DFT results

* Li₃MoO₅ (R3̄m): r²SCAN+rVV10 formation enthalpy -2.1 eV per atom
* caesium borohydride (F4̄3m): HSE06 calculated band-gap energy 6.9 eV
* Au2TaSbO6 (C2/m), (110) surface: r2SCAN surface energy γ 0.7 J/m^2
* NaCu₂ScF₈ (I422): r²SCAN+U maximum local magnetic moment 0.80 μ_B, spontaneous magnetization 0.00 T, energy of the lowest non-ferromagnetic order relative to the ferromagnetic state -1 meV per magnetic atom
* NaBiTiReO₆ (R3): HSE06 formation enthalpy -1.9 eV per atom
* Ru₂O₃(SO₄) (P1̄): r²SCAN+rVV10 net magnetization 0.0 μ_B/atom
* V5Ru2Pt3 (P2/m): r2SCAN density 12.38 g/cc, ΔE vs. competing phases 35 meV atom⁻¹, cohesive energy of the solid 5.80 eV per atom, N(E_F) 0.51 per eV per atom
* MnTiN (P4/mmm), double counting: following, bands: r2scan, kelvin: 600: r²SCAN+DMFT at 600 K, paramagnetic band gap of the paramagnetic state from DMFT 0.0 eV, largest persistent on-site moment along one axis in the paramagnetic DMFT solution 2.90 μ_B, largest unscreened (instantaneous) local moment along one axis within DMFT 3.28 μ_B